transition-state theory on HSE06-D3(BJ)//r2SCAN+rVV10 predicts that the reaction [C4H12NSi]* + Ru(acac)2(CO)2 → [C4H12NSi]Ru(acac)2(CO)* + CO (Ru(acac)2(CO)2 = bis(acetylacetonato)dicarbonylruthenium) at a full inhibitor layer of bis(dimethylamino)dimethylsilane (bound by SiMe2(NMe2)2 + H* → SiC4H12N* + C2H7N; 2.1 per nm²) on amorphous SiO2 with 4.1 OH per nm² (1.45 nm² cell, gas at 10 Pa) (remark: not checked against measurements; one patch of a glass that a learned potential made; the slab has a lower form; with estimated vibrations) has a Arrhenius activation energy of the reaction from the adsorbed state (250 °C) of 2.23 eV, a log10 of the rate constant of the reaction from the adsorbed state in s⁻¹ (250 °C) of -10.5, a log10 of the reverse rate constant in s⁻¹ (250 °C) of 0.4 and a log10 of the reaction probability per collision (250 °C) of -22.1.